First-principles data

## CoNi2 [Immm, no. 71], (001) facet, t_film = 14.7 Å
hybrid DFT (HSE06) results
remark: doubtful: the cells may be in different spin or electronic states, so their differences needn't come from the stated change
electron work function: 4.01 eV